Calculated properties

formula; symmetry; system; functional; remark; result; experiment
BrHNa2O(010) slab; P2_1/m; 3.7 Å thick film; r2SCAN; doubtful: this method may have relaxed the cell to another structure than the given one; ionization energy 6.1 eV; -
GeRh2(100) slab; Pnma; 8.1 Å thick film; r2SCAN; -; "mean distance to the nearest neighbour 2.476 Å; distance between the film's outermost nuclei 7.386 Å; shortest distance between two atoms 2.454 Å"; -
CaCuAs; P63/mmc; Ge substituting for As, 1 in 8; PBEsol; doubtful; substitution energy 0.9 eV; -
PSb3Sn2Sr4; Cm; -; PBEsol; -; energy of mixing from Sr2SnSb2 and Sr2SnP2 in the Cmc21 structure 25.60 meV/atom; -
Ga5N2P2As; Imm2; (100) surface, 3.6 Å film; HSE06; -; calculated smallest direct gap 1.307 eV; -
Al2CMo3(001) slab; P4_132; 3.4 Å thick film; r2SCAN+SOC; -; density of states within about 0.2 eV of the Fermi level 0.758 states/eV per atom; -
Mg3S2Se(010) slab; Immm; 5.3 Å thick film; PBEsol; -; ionization energy 5.3 eV; -
AlCo3Pt2; -; (110) film, approximately 8 Å in thickness, {110}-oriented in the parent tetragonal frame, copper in place of the outermost aluminum; r2SCAN; -; "density of states within about 0.2 eV of the Fermi level 0.752 states/eV per atom; spin polarisation near the Fermi level -41.01 %; largest spin moment on one atom 2.217 μB"; -
BaIrIn2; R3m; (11-20) surface, 9.3 Å film; LDA; -; density of states within about 0.2 eV of the Fermi level 0.803 states/eV per atom; -
CrHfSi(001) slab; Pnma; 11.7 Å thick film; HISS; -; calculated band gap 0.0 eV; -
CaI2; R-3m; sheet, number of layers: 4; HLE17; -; calculated band gap 4.3 eV; bulk CaI2 (P-3m1): band gap 6.0 eV
CuHfTi(101) slab; P4/mmm; 11.7 Å thick film; HSE06; -; work function 3.2 eV; -
NbO4Ru; I4_1md; -; PBEsol; -; net magnetic moment 0.1 μB/atom; -
CdS2Sn(11-20) slab; P6_3mc; 6.0 Å thick film; HISS; -; calculated band gap 2.7 eV; -
Cs2TeCl4I2; I4/mmm; neutral Cl vacancy, 36-atom cell; DD-r2SCANH; -; "calculated widest gap near the Fermi level 2.910 eV; calculated gap between filled and empty levels 2.910 eV; net spin moment of the cell 1 μB; largest spin moment on one atom 0.534 μB"; -
D022 Al3Ta; -; Ti_Al center (site 1 of 2), 1 in every 27 substituted; r2SCAN; -; "lattice constant a 3.855 Å; lattice constant c 8.472 Å; mean distance from the doped site to its 12 nearest neighbours 2.827 Å; change in volume per atom 0.618 %"; -
Ca3N3Ta; Cmcm; -; PET-MAD-S 1.6 (machine-learned potential); -; formation energy -1.3 eV/atom; -
AlGaSe4Sr(100) slab; P4/nbm; 15.3 Å thick film; LDA; doubtful: it includes the strain energy of another functional's geometry; surface energy 0.4 J/m2; -
CaO4Ti2; Cmcm; -; BEEF-vdW; -; density of states within about 0.4 eV of the Fermi level 0.450 states/eV per atom; -
BiScZr(001) slab; P4/nmm; 7.9 Å thick film; PBEsol; -; density of states within about 0.2 eV of the Fermi level 0.859 states/eV per atom; -
Cs2IrO6Pd; P-3m1; -; HSE06; not the ground state; "calculated widest gap near the Fermi level 1.911 eV; calculated gap between filled and empty levels 1.911 eV; largest spin moment on one atom 1.362 μB"; -
Co4Ga5Mn; P4/mmm; -; PBEsol; without LO-TO splitting; highest zone-center phonon frequency 263 cm-1; -
Al2O3; Cm; -; PBEsol; -; "calculated widest gap near the Fermi level 4.160 eV; calculated gap between filled and empty levels 4.160 eV"; Al2O3 (α (corundum), R-3c): band gap 9.0 eV (approximate value)
F13KSb4; I-4; V_F[0] center (site 4 of 4), 36 atoms/cell; r2SCAN; -; calculated gap between filled and empty levels 1.646 eV; -
CaO6V2(001) slab; C2/c; 8.3 Å thick film; r2SCAN+D3(BJ); -; calculated smallest direct gap 2.923 eV; -
Sc2AuAl3; P63/mmc; (10-10) surface, 4.6 Å film; HSE06; doubtful: it includes the strain energy of another functional's geometry; surface energy 1.4 J/m2; -
Rh4RuV; P2/m; -; r2SCAN; -; bulk modulus 279 GPa; -
Al2OSc6; Fm-3m; -; r2SCAN; -; volume 19 Å³/atom; -
alpha-cristobalite GeO2; P41212; Co substituting for Ge, 1 in 8; SCAN+rVV10; -; "net spin moment of the cell 5 μB; largest spin moment on one atom 3.208 μB"; -
C2NbTa(001) slab; I4_1/amd; 4.4 Å thick film; r2SCAN; -; density of states within about 0.2 eV of the Fermi level 0.338 states/eV per atom; -
half-Heusler AsHfRh; -; V_Hf[0] center, vs. pure elements, 24 atoms/cell; r2SCAN; -; formation energy 4.6 eV; -
CaPtP; P213; -; TASK; -; calculated band gap 0.0 eV; -